Computed values

r2SCAN predicts that CuPtSbS₂ (space group No. 36) has an absorption cross section per particle volume (C_abs/V) for a small sphere immersed in water, 400 to 700 nm of 13 μm²/μm³ and an absorption cross section per particle volume (C_abs/V) for a small sphere immersed in water, 700 to 1350 nm of 4.0 μm²/μm³.
r²SCAN+rVV10 gives Pd₃PtIn₂Te₆ (space group No. 164) an absorption cross section per particle volume (C_abs/V) for a small sphere immersed in water, 400 to 700 nm of 16 μm²/μm³ and an absorption cross section per particle volume (C_abs/V) for a small sphere immersed in water, 700 to 1350 nm of 3.5 μm²/μm³.
r2SCAN predicts that CsCl-type YbPd has an absorption cross section per particle volume (C_abs/V) for a small sphere immersed in water, 400 to 700 nm of 32 μm²/μm³ and an absorption cross section per particle volume (C_abs/V) for a small sphere immersed in water, 700 to 1350 nm of 4.3 μm²/μm³.
r2SCAN predicts that NiPt₂Au (space group No. 99) has an absorption cross section per particle volume (C_abs/V) for a small sphere immersed in water, 400 to 700 nm of 16 μm²/μm³ and an absorption cross section per particle volume (C_abs/V) for a small sphere immersed in water, 700 to 1350 nm of 2.9 μm²/μm³.